DFT results

Q: What does LDA give for A15 Nb₃Au?
A: The formation energy is -0.13 eV/atom.

Q: What does LDA give for orthorhombic ordered Ta₀.₅Nb₀.₅As₀.₅P₀.₅ (space group No. 25) (1:1 superlattice) (remark: doubtful: it includes the strain energy of another functional's geometry)?
A: The formation energy is -0.87 eV/atom.

Q: What does HSE03 give for an isolated sheet of WSeTe (2L, θ = 180°, Se atop Te)?
A: The calculated Eg is 1.02 eV.

Q: What does PET-MAD-S 1.6 (machine-learned potential) give for orthorhombic ordered Cd₀.₅Hg₀.₅S (space group No. 31)?
A: The atomic volume is 25.8 Å^3/atom.